crystal & space group & method & remark & formation energy from the elements [eV per atom] \\
\hline
2H-ScCuO2 & P63/mmc, #194 & r2SCAN & - & -2.62 \\
Pd3Ag2Sb & Cmmm, #65 & PBEsol & doubtful: it relaxed to a cell whose proportions differ from the given one's by over 8% & -0.23 \\